First-principles data

Q: What does r2SCAN on r2SCAN+rVV10 geometries give for a C atom (bonded to 2 H, C and P) of intact adsorbed BuPO3H2 on amorphous SiO2 with 4.1 F atoms/nm² (adsorption density 0.69 nm⁻²) (remark: one small patch, and a learned potential made the glass; the surface is metastable, as it has a lower form)?
A: The initial-state Bader charge of C (no core hole) is -0.67 e, the final-state Bader charge of C, including the core-hole charge is -1.42 e and the change in adsorbate Bader electron population from the ground state to the core-hole state (overestimates electron transfer) is 0.08.

Q: What does r2SCAN give for a pair made of a H interstitial defect and Ga on the Si site (H_i–Ga_Si) in 4H-silicon carbide (4H polytype, charge 0, on the Si site with 4 C at 1.89 to 1.90 Å, atom: C with 1 H at 1.10 Å and 3 Si at 1.87 to 1.89 Å, 1.1 Å from the defect)?
A: The ground-state partial charge on carbon from Bader analysis is -2.04 e and the change in C Bader charge relative to the perfect crystal is 0.73 e.

Q: What does r2SCAN on r2SCAN+rVV10 geometries give for a C atom (in CH2O; bonded to H and O, and to W of the surface) of reacted HCOOH (split into CH2O (on W) and O (on W)) on W(110) surface with a 1/2 ML (2×1) oxygen overlayer in threefold sites (adsorption density 0.88 nm⁻²) (remark: other products may be lower)?
A: The initial-state Bader charge of C (no core hole) is 0.22 e, the final-state Bader charge of C, including the core-hole charge is -0.54 e and the change in adsorbate Bader electron population from the ground state to the core-hole state (overestimates electron transfer) is 1.02.

Task: estimate the r2SCAN on r2SCAN+rVV10 geometries result for a surface C atom (bonded to 2 H and Si, and to Ru of the adsorbate; 0.1 Å above the adsorbate-free surface's top heavy atom) beside reacted RuO4 (split into HORu (with H from the slab, on C) and 3 × O (on Si)) on CH3-terminated Si(111) (one CH3 per surface Si atom) (adsorption density 0.87 nm⁻²) (remark: other products may be lower).
Answer: initial-state Bader charge of C (no core hole) -0.95 e and final-state Bader charge of C, including the core-hole charge -1.43 e

Task: estimate the r2SCAN on r2SCAN+rVV10 geometries result for a C atom (bonded to 3 H and C; one of 2 alike) of intact adsorbed acetylacetone (enol) on bare, unpassivated (101) surface of the anatase polymorph of TiO2 (adsorption density 0.86 nm⁻²).
Answer: initial-state Bader charge of C (no core hole) -0.01 e, final-state Bader charge of C, including the core-hole charge -1.16 e, change in adsorbate Bader electron population from the ground state to the core-hole state (overestimates electron transfer) 0.09 and spread of the C 1s initial-state shifts across like atoms (highest minus lowest) 0.26 eV

Task: estimate the r2SCAN on r2SCAN+rVV10 geometries result for a C atom (bonded to H and 2 C; C-C 1.36 to 1.48 Å; one of 4 alike) of adsorbed MgCp2 (with a ligand detached from its metal) on clean (0001) surface of β-Si3N4 (adsorption density 0.67 nm⁻²) (remark: the surface is metastable, as it has a lower form; partly dissociated, with a bond stretched by over 18%; at best metastable, as a reacted form is lower).
Answer: initial-state Bader charge of C (no core hole) -0.14 e, final-state Bader charge of C, including the core-hole charge -1.19 e, change in adsorbate Bader electron population from the ground state to the core-hole state (overestimates electron transfer) 0.19 and spread of the C 1s initial-state shifts across like atoms (highest minus lowest) 0.43 eV

Task: estimate the r2SCAN on r2SCAN+rVV10 geometries result for a C atom (in C2H6In; bonded to 3 H and In; one of 2 alike) of the adsorbed product of the step InMe3 → InMe2* + Me* on clean Cu(111) surface (adsorption density 1.14 nm⁻²) (remark: the product may have lower forms).
Answer: initial-state Bader charge of C (no core hole) -0.37 e, final-state Bader charge of C, including the core-hole charge -1.22 e, change in adsorbate Bader electron population from the ground state to the core-hole state (overestimates electron transfer) 0.63 and spread of the C 1s initial-state shifts across like atoms (highest minus lowest) 0.06 eV

Task: estimate the r2SCAN on r2SCAN+rVV10 geometries result for a C atom (in CH4AlO; bonded to 3 H and Al) of the adsorbed product of the step O-AlMe2* + H2O → O-AlMe(OH)* + CH4 (earlier: AlMe3 monomer binds at O-H and loses Me as CH4) on amorphous HfO2 with 6.7 OH groups/nm² (adsorption density 0.84 nm⁻²) (remark: one small patch, and a learned potential made the glass; the product may have lower forms).
Answer: initial-state Bader charge of C (no core hole) -0.63 e, final-state Bader charge of C, including the core-hole charge -1.35 e and change in adsorbate Bader electron population from the ground state to the core-hole state (overestimates electron transfer) 0.12

Task: estimate the r2SCAN result for C on Al's site next to Ge on Al's site in α-Al2O3 (R-3c) (charge 0, atom: C with 3 O at 1.50 to 1.51 Å and 1 Al at 2.10 Å, part of the defect).
Answer: ground-state partial charge on carbon from Bader analysis 0.81 e

Task: estimate the r2SCAN on r2SCAN+rVV10 geometries result for a C atom (in C8H20N2Si; bonded to 3 H and C; one of 6 alike) of reacted SiH2(NHtBu)2 (split into C8H20N2Si (on Ir) and 2 × H (on Ir)) on clean Ir(111) surface (adsorption density 0.63 nm⁻²) (remark: other products may be lower; the hole is probably overscreened in this small cell; a charge-transfer final state, so the main line may lie higher).
Answer: final-state Bader charge of C, including the core-hole charge -1.09 e and change in adsorbate Bader electron population from the ground state to the core-hole state (overestimates electron transfer) 0.44

Task: estimate the r2SCAN on r2SCAN+rVV10 geometries result for a C atom (in C5H14NOSn; bonded to 3 H and C; one of 2 alike) of the adsorbed product of the step O-Sn(iPr)(NMe2)2* + H2O → O-Sn(iPr)(NMe2)(OH)* + HNMe2 (earlier: Sn(iPr)(NMe2)3 binds at O-H and loses NMe2 as HNMe2) on amorphous InGaZnO4 with 6.9 OH groups/nm² (adsorption density 0.86 nm⁻²) (remark: one small patch, and a learned potential made the glass; the surface is metastable, as it has a lower form; the product may have lower forms).
Answer: initial-state Bader charge of C (no core hole) -0.01 e, final-state Bader charge of C, including the core-hole charge -1.08 e and change in adsorbate Bader electron population from the ground state to the core-hole state (overestimates electron transfer) 0.13

Task: estimate the r2SCAN result for C_i migration in V2N (divanadium nitride) (P-31m) (on the way C takes a site of N and pushes that atom out, at the highest saddle for diffusion along [001], C next to 6 V, host N displaced off the lattice sites).
Answer: q_Bader(C) -1.79 e and volume of the C atom's Bader basin 10.2 Å³

Task: estimate the r2SCAN on r2SCAN+rVV10 geometries result for a C atom (bonded to O and Co; one of 5 alike) of intact adsorbed dicobalt hexacarbonyl tert-butylacetylene on p(2×2) asymmetric-dimer reconstruction of clean Ge(100) (adsorption density 0.78 nm⁻²) (remark: partly dissociated, with a bond stretched by over 18%).
Answer: initial-state Bader charge of C (no core hole) 1.02 e and spread of the C 1s initial-state shifts across like atoms (highest minus lowest) 0.37 eV

Task: estimate the r2SCAN on r2SCAN+rVV10 geometries result for a C atom (bonded to 3 H and C; one of 6 alike) of intact adsorbed SiH2(NHtBu)2 on Ru(0001) with one fcc-bound H atom per top-layer Ru atom (adsorption density 0.63 nm⁻²) (remark: at best metastable, as a reacted form is lower).
Answer: initial-state Bader charge of C (no core hole) 0.04 e and spread of the C 1s initial-state shifts across like atoms (highest minus lowest) 0.16 eV